Simulation summary

We ran DFT-LDA on YSc<sub>3</sub>In<sub>2</sub>N<sub>6</sub> [Pmmm, #47] (remark: doubtful: it includes the strain energy of another functional's geometry) and found that its ΔH<sub>mix</sub> relative to Sc<sub>2</sub>InN<sub>3</sub> (Pmmm) and Y<sub>2</sub>InN<sub>3</sub> (Pmmm) is 32.19 meV/atom.